First-principles data

[r2SCAN] ZrTaB4 (P6/mmm): computed bandgap energy = 0.0 eV
[r2SCAN] zirconium tantalum carbide (ZrTaC2) (No. 166): theoretical density = 10.26 g cm⁻³, decomposition energy ΔEd (compound minus competing phases) = -19 meV atom⁻¹, cohesive energy = 8.09 eV atom⁻¹, density of states at the Fermi energy = 0.27 per eV per atom
[RPBE] Cu2HfSn (Fm-3m), (110) surface: energy of hydrogen adsorption with the revised Perdew–Burke–Ernzerhof (RPBE) functional = -0.36 eV, RPBE adsorption energy of OH = -1.37 eV, E_ads(H) − E_ads(OH) (RPBE) = 1.02 eV
[r2SCAN] Mg6Al7 (R-3m): compression modulus = 61 GPa